Calculated properties

[DFT (r2SCAN)] HfMnPtRh (I-4m2): site moments (Mn) = 4.16 μB, site moments (Rh) = 0.33 μB, site moments (Pt) = 0.16 μB
[DFT (r2SCAN)] Nb2NiV3 (R-3m): mean interband ε2 from 800 to 2500 nm = 51
[DFT (r2SCAN)] Au3In2Pd (C2/m): interband ε2 (0.5 eV) = 117, interband ε2 (0.75 eV) = 63, interband ε2 (1 eV) = 43, interband ε2 (1.25 eV) = 31, interband ε2 (1.5 eV) = 23, interband ε2 (2 eV) = 14
[DFT (r2SCAN)] AlNi2Y2 (Immm): elastic constant (C44) = 22.6 GPa, elastic constant (C55) = 34.8 GPa, elastic constant (C66) = 56.4 GPa
[r²SCAN+rVV10] Ba2Ni2Ir (R-3m): states at the Fermi level = 0.53 per eV per atom
[DFT (r2SCAN)] MoTaV (P4/nmm): permittivity at 633 nm (ε1) = -0.92, permittivity at 633 nm (ε2) = 27
[DFT (r2SCAN)] AsBaO6Pd (P312): states at the Fermi level per eV per atom of its element (Ba 5d) = 0.018, states at the Fermi level per eV per atom of its element (Pd 4d) = 0.55, states at the Fermi level per eV per atom of its element (As 4s) = 0.003, states at the Fermi level per eV per atom of its element (As 4p) = 0.009, states at the Fermi level per eV per atom of its element (O 2p) = 0.26
[DFT (r2SCAN)] Co2HfSi (Cmcm): volume = 13.5 Å³/atom
[r²SCAN+U+rVV10 shifted to the HSE06 gap] Cl2Co2O3Se (P21/m): refractive index at long wavelengths = 1.95, electronic permittivity = 3.79, refractive index at 589 nm = 1.99, birefringence at long wavelengths = 0.103, birefringence at 589 nm = 0.112, Abbe number = 28
[DFT (r2SCAN)] BaCo4O12Sb2 (I4/m), 121Sb Mössbauer effect: isomer shift against InSb (Sb) = 6.90 mm/s, quadrupole coupling (Sb) = 2.32 mm/s, field gradient Vzz (Sb) = -5.29 ×10²¹ V/m², field gradient's asymmetry (Sb) = 0.95
[r²SCAN+U+rVV10] Br12MgMn5 (C2/m): nearest neighbours (Mg–Br) = 2.68 Å, nearest neighbours (Mn–Br) = 2.69 Å
[DFT (r2SCAN)] CoHf2Zn (P4/mmm) (remark: metallic, and in good metals electrons carry most of the heat): bulk over shear modulus = 2.19, longitudinal sound speed = 4.27 km/s, transverse sound speed = 2.28 km/s, mean sound speed = 2.54 km/s, Debye temperature = 295 K, minimum lattice thermal conductivity = 0.75 W/(m K)
[DFT (r2SCAN)] As4Cu3NiSr2 (P-4m2): unscreened plasma energy of free electrons = 4.42 eV, least unscreened plasma energy over polarisations = 2.65 eV, lowest plasmon = 2.24 eV, width of clear window above plasmon = 0.00 eV, plasmonic quality −ε1/ε2 at 633 nm = 0.33, sunlight absorbed by an opaque piece = 44 %
[r²SCAN+rVV10 shifted to the HSE06 gap] Cl4CuRb2 (Cmce): refractive index at long wavelengths = 1.80, electronic permittivity = 3.24, refractive index at 589 nm = 1.92, birefringence at long wavelengths = 0.110, birefringence at 589 nm = 0.220, onset of direct absorption at 1 per μm = 3.05 eV
[DFT (r2SCAN)] Bi3O7Pt (C2221): resistivity times mean free path along worst axis = 81.9 ×10⁻¹⁶ Ω m²
[DFT (r2SCAN)] Ag2F8Pt (C2/m): elastic constant (C11) = 123 GPa, elastic constant (C12) = 21.6 GPa, elastic constant (C13) = 26.5 GPa, elastic constant (C22) = 88.5 GPa, elastic constant (C23) = 41.5 GPa, elastic constant (C33) = 69.1 GPa